First-principles data

We ran binary-encounter-Bethe (BEB) theory on G0W0 levels//ωB97X-D3(BJ) on gaseous BMe(PH3) (name: methyl(phosphine)boron) (remark: not checked against measurements; a ground state's spin is unsure) and found that its total EI cross section (50 eV) is 11.1 Å², its total EI cross section (70 eV) is 11.2 Å², its total EI cross section (100 eV) is 10.5 Å², its total EI cross section (200 eV) is 7.80 Å², its total EI cross section (500 eV) is 4.37 Å² and its total EI cross section (1000 eV) is 2.60 Å².
When the reaction CH3OH* → CH2OH* + H* on Ru(10-15) precovered with 1.8 acac per nm² (1.69 nm² cell, acac: acetylacetonate) is calculated with optB88-vdW//rev-vdW-DF2 (remark: not checked against measurements), the energy of reaction with all species adsorbed separately is -0.17 eV.